{"compound": "fluorinated monoclinic HfO2(001), with 7.6 bridging F per nm²", "system": "F atom (in C5HF6O2; bonded to C, and to Hf of the surface) of reacted hexafluoroacetylacetone (enol) (split into C5HF6O2 (on Hf) and H (on O)), coverage 0.95 per nm²", "method": "r2SCAN ΔSCF on r2SCAN+rVV10 geometries", "remark": "its lab check passed, but had no case like this; one of several forms of this termination; the surface is metastable, as it has a lower form; other products may be lower", "EB(F 1s) (adsorbate-free surface E_vac = 0, calibrated to one experimental line) [eV]": 694.06}